First-principles data

crystal & case & theory & remark & E_act (adsorbed reactants → TS) [eV] & E_TS relative to the separated reactants [eV] & reverse barrier height measured from the adsorbed product state [eV] & effective barrier with desorption included (largest climb from any state to a later one along the reaction path) [eV] \\
\hline
α-cristobalite SiO2(101) surface with 4.9 single silanol groups/nm² & reaction O-B(OMe)2* + H2O → O-B(OH)(OMe)* + MeOH (co-reactant's ligand exchange; following O-H* + B(OMe)3 → O-B(OMe)2* + MeOH; the grafted B is bonded to one O of the surface), 1.63 nm² cell & r2SCAN+rVV10 & this method missed its lab check on barriers; a higher saddle may lie on the way & 0.79 & 0.02 & 0.51 & 1.09 \\